Simulation summary

With r²SCAN, we obtain for the (001) facet of Ca5Ac2 (I4/mmm) a γ_surf of 0.5 J m-2.
Calculations on Ag2HgSiSeS3 (Cm) with r²SCAN yield a theoretical density of 5.56 g cm⁻³, a decomposition energy ΔEd (compound minus competing phases) of 29 meV/atom and a cohesion energy of 3.17 eV/atom.
Calculations on SrP2 (Pna21) with r²SCAN yield a V/N of 27 Å³ per atom.
With r2SCAN+U, we obtain for Sc4Cr2O9 (P-3c1) a theoretical density of 4.29 g cm⁻³.
Calculations on Na2Pb3S4 (C2/c) with r2SCAN+rVV10 yield an E_form of -0.8 eV/atom.
With r²SCAN, we obtain for the (10-2) facet of HfTa3N6 (P21/m) a work function φ of 3.6 eV.
Calculations on Bi2TiO5 (Cmc21) with r²SCAN yield a calculated Eg (direct) of 3.13 eV.
With r2SCAN+rVV10, we obtain for ZrP2Se6 (R3) a net spin moment of 0.0 Bohr magnetons per atom.